r2SCAN+D3(BJ)+SOC run on monoclinic ordered In0.2Al0.4Ga0.4P0.2As0.8 (Cm, #8) (remark: doubtful: it includes the strain energy of another functional's geometry) finished: energy of mixing from InAl4PAs4 and InGa4PAs4 in the Cm structure = 0.864 meV/atom